At the AM05 level, ScZrS(100) surface [No. 129] (5.4 Å thick) (remark: doubtful: it includes the strain energy of another functional's geometry) shows a surface energy of 1.45 J/m².